Formula, Space group, System, Theory, Result
Ga4TeSe2S, -, 2D sheet, DFT (LDA), directional harmonic mean hole mass ⟨1/m_h*⟩⁻¹ 0.218 mₑ
Mg2HfTiO6, Fm-3m, -, r2SCANh, calculated lowest direct bandgap 2.659 eV
Zn2SSe, "P3m1, no. 156", -, PBEsol+D3(BJ), calculated bandgap energy 1.60 eV
CsRbMg2I6, "P-6m2, no. 187", -, DFT (LDA), enthalpy of formation -1.58 eV atom⁻¹